DFT results

AlMg2N4Sb (space group Pmn2_1), -1.5% [001] uniaxial strain by PBEsol -> volume 12.5 Å³/atom
K3AsP2 (space group C2/c), +1.6% uniaxial strain along [100], other dimensions held by vdW-DF -> theoretical bandgap energy 0.62 eV
Ba2La2O12W2Zn (space group R-3) by r2SCAN -> ΔE_f -3.01 eV/atom
AlGe3MoV (space group Cm) by MACE-MPA-0 (machine-learned potential) -> ΔE_f -0.19 eV/atom